First-principles data

formula; system; method; remark; result
reaction Ru(C6H6)(tmm)(g) + 4 CH3CH(CH3)OH(g) → Ru(s) + 4 CH3C(CH2)OH(g) + 5 C2H4(g); tmm: trimethylenemethane; RPBE//rev-vdW-DF2; this method missed its lab check, putting depositions too far uphill; "ΔE_rxn (electronic) 3.25 eV; ΔG at 200 °C with each gas at 1 bar -0.54 eV; ΔG at 300 °C with each gas at 1 bar -1.24 eV; ΔG at 400 °C with each gas at 1 bar -1.93 eV"
gaseous Sb(SMe)3⁻; doublet, anion of: tris(methanethiolato)antimony; ωB97X-D3(BJ); -; E_ZPE 3.167 eV
the gas-phase protolysis WF6 + CH3CH2OH → W(CH3CH2O)F5 + HF; -; transition-state theory with Eckart tunneling on CCSD(T)//ωB97X-D3(BJ); "the same calculation in ωB97M-V missed its lab check on rates; its basis overbinds saddles with such heavy atoms, so the barrier is probably too low"; "log10(k_∞/cm³ molecule⁻¹ s⁻¹) at 100 °C -21.2; log10(k_∞/cm³ molecule⁻¹ s⁻¹) at 200 °C -19.8; log10(k_∞/cm³ molecule⁻¹ s⁻¹) at 300 °C -18.9; log10(k_∞/cm³ molecule⁻¹ s⁻¹) at 400 °C -18.2"
surface-hydroxylated (0001) α-Al2O3 (areal density of bridging OH = 15.3 nm⁻²); "C atom (in C7H11NZr; bonded to 3 H and N; one of 2 alike) of the adsorbed product of the step O-H* + O-Zr(C5H5)(NMe2)2* → (O)2Zr(C5H5)(NMe2)* + HNMe2 (earlier: ZrCp(NMe2)3 binds at O-H and loses NMe2 as HNMe2), coverage 0.73 per nm²"; HSE06 ΔSCF on r²SCAN+rVV10 geometries; "its lab check passed, but had no case like this; the product may have lower forms"; C 1s binding energy (referenced to the vacuum level of the adsorbate-free surface, calibrated to one measured line) 289.48 eV